Computed values

RPBE predicts that a single Ru adatom on Cu(100) under 3% of biaxial compression (remark: not checked against measurements) has a surface migration energy by the hopping mechanism, easiest direction of 0.703 eV and an E_exch, barrier for swapping with a top-layer atom of 0.695 eV.